Computed values

GGA-PBEsol run on monoclinic calcium thiosilicate in P2₁/m finished: mean electron effective mass = 0.59 electron masses
r²SCAN+D3(BJ) run on C2HgN2Se2 in C2/m, at 1 GPa finished: mean electron effective mass = 0.76 electron masses
r²SCAN run on calcium metagermanate wollastonite in P1̄, ε_biax = +0.8% in the (001) plane finished: mean electron effective mass = 0.45 electron masses
r²SCAN+D3(BJ) run on monoclinic Hf2 S4 Se2 Ti1 in Cm (remark: doubtful) finished: mean electron effective mass = 0.73 electron masses
AM05 run on monoclinic Ba2 Sn1 Te3 in C2/c, ε_biax = -1.5% in the (001) plane finished: mean electron effective mass = 0.26 electron masses
GFN1-xTB (tight binding) run on hexagonal tungsten disulfide in P6̄m2, at a pressure of 3 GPa (remark: doubtful: it relaxed to a cell whose proportions differ from the given one's by over 8%) finished: mean electron effective mass = 0.83 electron masses
v2-sregTM run on Sr4PBiS in I4mm finished: mean electron effective mass = 0.13 electron masses
HSE run on tetragonal K1 Se4 Ta1 Tl2 in I4̄2m finished: mean electron effective mass = 1.04 electron masses
HSE06+D3(BJ) run on monoclinic C₃HClTe₃ in P2₁/c, at a pressure of 6 GPa (remark: doubtful: the cell isn't fully relaxed) finished: mean electron effective mass = 0.66 electron masses
DFT-LDA run on tetragonal Ge1 O6 Sn2 Zn3 in P4mm, at a pressure of 2 GPa finished: mean electron effective mass = 0.68 electron masses
rev-vdW-DF2 run on CO2-III in Cmce finished: mean electron effective mass = 0.73 electron masses
GLLB-SC run on Hf3Pt2S7Se3 in P3m1 finished: mean electron effective mass = 0.65 electron masses
HLE17 run on MgC2 in P42/mnm, +3% biaxial strain in the (100) plane, other dimensions held finished: mean electron effective mass = 0.53 electron masses
HSEsol run on triclinic Cd5 S2 Se2 Te1 in P1 finished: mean electron effective mass = 0.30 electron masses
GGA-PBEsol run on HfTiO4 in P4/nmm, on the lattice of HfZrO4 finished: mean electron effective mass = 1.29 electron masses
HSEsol run on monoclinic C₅H₁₂N₂S in P2₁/c (remark: doubtful) finished: mean electron effective mass = 2.82 electron masses